When an orthorhombic Sr₅In₂Bi₆(120) slab (Pbam, no. 55) is calculated with r²SCAN+rVV10, the workfunction is 3.52 eV.
When a trigonal Hf₆N(0001) slab (P3̄1m, no. 162) is calculated with r²SCAN, the workfunction is 4.51 eV.
We ran r²SCAN on a tetragonal Sc₃TiPd₄(111) slab (P4/mmm, no. 123) and found that its workfunction is 3.54 eV.
We ran r²SCAN on a rhombohedral LiPd₆In₈(101̄0) slab (R3̄, no. 148) and found that its workfunction is 4.31 eV.
When the (10-14) surface of Dy2CO (R-3m) is calculated with r²SCAN, the workfunction is 3.00 eV.
When a tetragonal PtInGe(100) slab (P4/nmm, no. 129) is calculated with r²SCAN+rVV10, the workfunction is 4.62 eV.
We ran r²SCAN on a rhombohedral Sc₅OsZn₄(112̄0) slab (R3̄m, no. 166) and found that its workfunction is 3.82 eV.
When the (100) surface of CrB-type ZrAl (Cmcm) is calculated with r²SCAN+rVV10, the workfunction is 3.28 eV.
When a hexagonal Zr₅Sb₃O(101̄2) slab (P6₃/mcm, no. 193) is calculated with GGA-PBEsol, the workfunction is 3.68 eV.
When an orthorhombic LaNi₃In₆(011) slab (Pmmn, no. 59) (NM calculation) is calculated with r²SCAN, the workfunction is 3.62 eV.
When the (221) surface of Sc3Pt4In (Pmma) is calculated with r²SCAN, the workfunction is 3.88 eV.
We ran r²SCAN+rVV10 on the (010) surface of NaSn3Te4 (Cmmm) and found that its workfunction is 4.62 eV.
When a tetragonal Ho₃Co₂Al₅(110) slab (P4/mbm, no. 127) is calculated with r²SCAN, the workfunction is 3.13 eV.
We ran r²SCAN on the (20-21) surface of LaCo3Ga2 (P6/mmm) and found that its workfunction is 3.81 eV.
When the (111) surface of Fe6IrSi (P4/mmm) is calculated with r²SCAN, the workfunction is 4.52 eV.
When the (001) surface of PbRhTe (P21/c) is calculated with r²SCAN, the workfunction is 4.56 eV.